Q: What does MACE-MPA-0 (machine-learned potential) give for Ge3Si3N8 in Cc?
A: The bulk modulus K is 183 GPa.

Task: estimate the SevenNet-0+D3(BJ) (machine-learned potential) result for Bi4S4ICl3 in Pm.
Answer: bulk modulus K 23 GPa

Q: What does Stillinger-Weber (force field) give for Zn3HgS2Te2 in P3m1?
A: The bulk modulus K is 80 GPa.

Q: What does DFT-LDA give for BaSrF2Cl2 in Imma?
A: The bulk modulus K is 58 GPa.

Q: What does GGA-PBE give for SnSiGe2O8 in P2/m?
A: The bulk modulus K is 209 GPa.

Q: What does PET-OMat-S (machine-learned potential) give for CaZn3Pd2 in Cmmm?
A: The bulk modulus K is 84 GPa.

Task: estimate the MACE-MPA-0 (machine-learned potential) result for CoNi2Ge6 in Immm.
Answer: bulk modulus K 120 GPa

Q: What does PET-MAD-S 1.6 (machine-learned potential) give for InAlPSb in Pm?
A: The bulk modulus K is 57 GPa.

Q: What does GGA-PBEsol give for ordered HgSe0.25S0.75 in Pmm2?
A: The bulk modulus K is 58 GPa.

Q: What does GGA-PBEsol give for HfWN2O2 in Pc?
A: The bulk modulus K is 238 GPa.

Q: What does PET-OMat-S (machine-learned potential) give for Ti4NbN5 in Immm?
A: The bulk modulus K is 277 GPa.

Task: estimate the GGA-PBE result for ordered AlAs0.25P0.75 in Pm.
Answer: bulk modulus K 70 GPa

Q: What does PET-MAD-S 1.6+D3(BJ) (machine-learned potential) give for cubic AlP?
A: The bulk modulus K is 82 GPa.
When it is measured, the bulk modulus is 95 GPa.

Task: estimate the MACE-MPA-0 (machine-learned potential) result for ScFeO3 in R32 (remark: not the ground state).
Answer: bulk modulus K 173 GPa

Q: What does SevenNet-0 (machine-learned potential) give for MgZn2Cd3O6 in Cm?
A: The bulk modulus K is 107 GPa.

Task: estimate the PET-MAD-S 1.6 (machine-learned potential) result for PtAu in P4/mmm.
Answer: bulk modulus K 172 GPa